{"formula": "NaLiH2", "sg": "P4/mmm", "xc": "PET-OMat-S (machine-learned potential)", "energy of mixing from LiH and NaH in the Fm-3m structure [meV/atom]": 67.09}